## SnGeSi6 [R3m], neutral Ge vacancy, 32-atom cell, from the pure elements
GGA-PBE results
ΔE_f: 2.4 eV

## SrIrP [P213, No. 198]
LDA results
electronic density of states near the Fermi level (within about 0.4 eV): 0.238 states/eV per atom

## WMo2C3 [P-6m2, No. 187], niobium-on-molybdenum substitution (Nb_Mo), dopant: Nb, 25%
rSCAN results
electronic density of states near the Fermi level (within about 0.4 eV): 0.283 states/eV per atom

## (11-20)-oriented InAl2BP4 surface [P3m1, No. 156], thickness t = 9.4 Å
GGA-PBEsol results
VBM depth below vacuum: 5.0 eV

## InGaPSb [Pmm2, No. 25], neutral gallium vacancy (V_Ga), 32-atom supercell, referenced to the pure elements
MACE-MPA-0+D3(BJ) (machine-learned potential) results
ΔE_f: 1.5 eV

## NiSi, (001) film, about 11 Å thick
GGA-PBEsol results
cell length a: 3.353 Å
cell length b: 5.114 Å
mean nearest-neighbour distance: 2.258 Å
thickness between the outermost atoms: 9.564 Å

## petříčekite (copper diselenide), (100) surface plane, thickness t = 9.9 Å
GGA-PBEsol results
surface energy σ: 0.5 J m-2

## (10-10)-oriented LiZrTa surface [P63/mmc, No. 194], thickness t = 16.5 Å
r2SCAN+D3(BJ) results
E_vac − E_F: 3.4 eV

## Hf3VO8 [C2/m, No. 12]
r²SCAN results
largest single-site spin moment (m_max): 0.982 Bohr magnetons

## Ga2CO [P3m1, No. 156]
GGA-PBE results
ΔH_f: -0.5 eV atom⁻¹

## MgCd4STe4 [Cm, No. 8]
GGA-PBE results
theoretical bandgap energy: 0.8 eV

## Si7Ge [P-43m, No. 215], phosphorus-on-germanium substitution (P_Ge), site fraction 1/4
LAK results
remark: doubtful
total magnetic moment per cell: 0.282 Bohr magnetons
largest single-site spin moment (m_max): 0.007 Bohr magnetons

## Ga2NP [P3m1, No. 156]
r²SCAN results
cell length a: 3.514 Å
c-axis lattice parameter: 5.837 Å

## ZrOS [P213], N substituting for S, 1 in 8
GGA-PBEsol results
total magnetic moment per cell: 1 Bohr magnetons
largest single-site spin moment (m_max): 0.518 Bohr magnetons

## (010)-oriented Ag4SeTe surface [Pc, No. 7], thickness t = 8.7 Å
HSE06@PBE results
theoretical lowest direct band-gap energy E_dir: 1.121 eV

## SrAu2Se4 [I41/a], neutral Se-on-Au antisite, 28-atom cell
GGA-PBEsol results
remark: doubtful
total magnetic moment per cell: 0.442 Bohr magnetons
largest single-site spin moment (m_max): 0.063 Bohr magnetons

## (0001)-oriented WPb2 surface [P6222, No. 180], thickness t = 5.1 Å
GGA-PBE results
mean nearest-neighbour distance: 2.801 Å
geometric slab thickness excluding atomic radii: 3.265 Å
minimum interatomic distance: 2.801 Å

## MoSTe [Cm, No. 8], 2D sheet, thickness 1 layer
PBE+D3(BJ) results
ΔH_f: -0.5 eV atom⁻¹

## (10-11)-oriented Li3Al2 surface [R-3m, No. 166], thickness t = 11.1 Å
rev-vdW-DF2 results
electronic density of states near the Fermi level (within about 0.2 eV): 0.311 states/eV per atom

## spinel cadmium gallate
SevenNet-l3i5 (machine-learned potential) results
ΔH_f: -1.6 eV atom⁻¹
observed: formation enthalpy -1355 kJ/mol, or -2.0064 eV/atom (298 K)

## Cd2Zn3S4Se [Cm, No. 8], arsenic-on-sulfur substitution (As_S) (site 4 of 4), site fraction 1/12
GGA-PBE results
ΔE_sub: 2.3 eV

## BiInSb2Te6 [Cm, No. 8], 2D sheet, thickness 1 layer
PBE+D3(BJ) results
cleaving energy: 0.5 J m-2

## CaCd2As2 [P-3m1], (11-20) surface, 8.9 Å film
GGA-PBE results
surface energy σ: 0.6 J m-2

## Hf2SSe3 [C2/m], sheet, 1 layer
PET-OMat-S+D3(BJ) (machine-learned potential) results
ΔH_f: -1.3 eV atom⁻¹

## (010)-oriented Si4C3Ge surface [Cm, No. 8], thickness t = 8.1 Å
GGA-PBEsol results
VBM depth below vacuum: 4.9 eV

## (010)-oriented tungsten diphosphide surface [Cmc21, No. 36], thickness t = 22.3 Å
SevenNet-l3i5 (machine-learned potential) results
surface energy σ: 0.8 J m-2

## AgCuAs2Te2 [Pmn21, No. 31]
PET-OMat-S (machine-learned potential) results
ΔH_f: 0.0 eV atom⁻¹

## Sn4S7Se [R3m, No. 160], arsenic-on-sulfur substitution (As_S) (site 2 of 3), site fraction 1/14
LDA results
remark: doubtful: the moment doesn't fit the electron count, so bands are partly filled on this k-mesh
theoretical energy gap between occupied and unoccupied states: 0.000 eV

## Ge3Si2C [P3m1, No. 156], aluminum-on-germanium substitution (Al_Ge) (next to 3 Ge and 1 Si), site fraction 1/12
GGA-PBE results
remark: doubtful: it includes the strain energy of another functional's geometry
ΔE_sub: 0.2 eV

## Ba2ZrSnO6 [Fm-3m]
LDA results
bulk elastic modulus: 172 GPa

## Cd2SeTe [P3m1], Cl substituting for Se, 1 in 9
GGA-PBEsol results
ΔE_sub: 0.3 eV

## K5NaAu2O2 [I4/mmm]
MACE-MPA-0 (machine-learned potential) results
shear modulus (VRH average): 11.99 GPa
E_Hill: 30.28 GPa
max. Γ phonon freq. (computed cell): 327.5 cm^-1